{"compound": "Mg5ZnS2Se2Te2", "space_group": "P1", "method": "HSE", "remark": "doubtful: it includes the strain energy of another functional's geometry", "mixing enthalpy with respect to Cm Zn3SSeTe and Cm Mg3SSeTe [meV/atom]": 13.38}
{"compound": "Mg3Zn3S2Se2Te2", "space_group": "P1", "method": "AM05", "remark": "doubtful: it includes the strain energy of another functional's geometry", "mixing enthalpy with respect to Cm Zn3SSeTe and Cm Mg3SSeTe [meV/atom]": 21.41}